formula & space group & case & method & remark & Fermi contact term for ⁶⁹Ga [MHz] & ⁶⁹Ga anisotropic hyperfine parameter b (A∥ = a + 2b) [MHz] \\
\hline
wurtzite gallium nitride & P63mc & Fe_Ga–Ca_Ga complex, charge -1, spin 5/2, about Cs symmetry, nucleus: Ga with 4 N at 1.95 to 1.96 Å, 3.16 Å from the atom with the most spin & PBEsol on HSE06 geometries & the isotropic part lacks core polarization & 10.2 & 0.99 \\